r2SCAN+rVV10 gives zirconyl fluoride (ZrOF<sub>2</sub>) [Pca2<sub>1</sub>] a conduction-band effective mass of 4.00 m₀.
r2SCAN gives Ba<sub>4</sub>O<sub>12</sub>Ru<sub>3</sub>Y [Cm] a conduction-band effective mass of 8.10 m₀.
r2SCAN predicts that Ag<sub>2</sub>MgS<sub>4</sub>Si [I-4] has a conduction-band effective mass of 0.26 m₀.
r2SCAN+rVV10 predicts that H<sub>2</sub>S<sub>4</sub>Te<sub>2</sub> [P1] has a conduction-band effective mass of 0.60 m₀.
r2SCAN+rVV10 gives BaNa<sub>4</sub>Se<sub>6</sub>Si<sub>2</sub> [C2] a conduction-band effective mass of 0.70 m₀.
r2SCAN predicts that pyrochlore neodymium ruthenate has a conduction-band effective mass of 1.30 m₀.
r2SCAN+rVV10 gives AuBr<sub>6</sub>PbTl<sub>2</sub> [P-1] a conduction-band effective mass of 1.30 m₀.
r2SCAN+U predicts that rhombohedral cobalt hexafluorozirconate has a conduction-band effective mass of 34.00 m₀.
r2SCAN predicts that K3Ho2ScO6 [C2/m] has a conduction-band effective mass of 0.74 m₀.
r2SCAN+U gives MgNi<sub>2</sub>O<sub>4</sub> [I4<sub>1</sub>/a] a conduction-band effective mass of 1.80 m₀.
r2SCAN predicts that half-Heusler AuErSn has a conduction-band effective mass of 0.38 m₀.
r2SCAN+rVV10 predicts that PbBiBS4 [P21] has a conduction-band effective mass of 0.50 m₀.
r2SCAN+rVV10 predicts that Br<sub>4</sub>NaRbZn [P2<sub>1</sub>/m] has a conduction-band effective mass of 0.37 m₀.
r2SCAN+rVV10 predicts that AuCl<sub>4</sub>Rb<sub>5</sub> [I4/mmm] has a conduction-band effective mass of 0.48 m₀.
r2SCAN+rVV10 gives CaSn3Br8 [R-3m] a conduction-band effective mass of 0.61 m₀.
r2SCAN predicts that PbSiO3 [P2/c] has a conduction-band effective mass of 1.10 m₀.